Computed values

r2SCAN predicts that Cd₂ZnS₂Se in P3m1, trigonal (at 4.5 GPa) has a hole mass (harmonic mean over directions) of 0.373 m_e.
PET-MAD-S 1.6 (machine-learned potential) predicts that NbW5Mo in Fmm2 (+1.5% biaxial strain in the (001) plane) has an energy relative to the unstrained cell of 8.379 meV/atom and a mean in-plane stress, positive in tension of 5.421 GPa.